{"formula": "RbHgCdF6", "sg": "F-43m", "xc": "DFT-r2SCAN", "heat of formation [eV/atom]": -2.04}
{"formula": "MoBO₃", "sg": "No. 194", "xc": "DFT-HSE06", "heat of formation [eV/atom]": -2.00}
{"formula": "Tl2PtSiS4", "sg": "I4/mcm", "xc": "r2SCAN+rVV10", "heat of formation [eV/atom]": -0.62}
{"formula": "Bi₆Mg₅CaBa₃", "sg": "No. 8", "xc": "DFT-r2SCAN", "heat of formation [eV/atom]": -0.81}
{"formula": "MgSiN₂", "sg": "No. 26", "xc": "DFT-r2SCAN", "heat of formation [eV/atom]": -1.30}
{"formula": "SnCa₂Li₆S₆", "sg": "No. 148", "xc": "DFT-r2SCAN", "heat of formation [eV/atom]": -1.60}
{"formula": "Th2Mn6NiPtP24", "sg": "R-3", "xc": "DFT-r2SCAN", "heat of formation [eV/atom]": -0.55}
{"formula": "MgNiSn", "sg": "F-43m", "xc": "r2SCAN+rVV10", "heat of formation [eV/atom]": -0.25}